Computed values

N occupying the oxygen site in a-InGaZnO4, at an O site with original bond lengths of 1.84 and 1.88 Å (Ga–O) and 2.03 Å (Zn–O) by DFT-r2SCAN (remark: a learned potential made the glass; not checked against measurements, and a related check on crystals missed; a single hole may be bound too weakly; one site in one model) -> transition level below conduction band (+1/0) 0.80 eV, transition level below conduction band (0/-1) 0.62 eV, transition level above valence band (+1/0) 0.65 eV, transition level above valence band (0/-1) 0.83 eV